Computed values

Crystal & Case & Functional & Remark & log10 of the equilibrium fractional coverage of the molecular (non-dissociated) precursor state at 250 °C, ignoring its reactions \\
\hline
a-SiO₂ with a surface OH coverage of 4.1 per nm² & (cyclopentadienyl)tris(dimethylamido)hafnium adsorbed on a full inhibitor layer of benzotriazole (bound by benzotriazole + OH* → C6H4N3* + H2O; 2.1 per nm²), cell footprint 1.45 nm², gas pressure set to 10 Pa & transition-state theory on ωB97M-V//r2SCAN+rVV10 & not checked against measurements; one patch of a glass that a learned potential made; the slab has a lower form; with estimated vibrations & -5.2 \\
beta-Si₃N₄ (0001) with 6.0 OH and 6.0 NH groups per nm² & trichloro(cyclopentadienyl)hafnium adsorbed, cell footprint 1.50 nm², gas pressure set to 10 Pa & transition-state theory on rev-vdW-DF2//r2SCAN+rVV10 & not checked against measurements; includes a surface proton's move; the slab has a lower form & -6.2 \\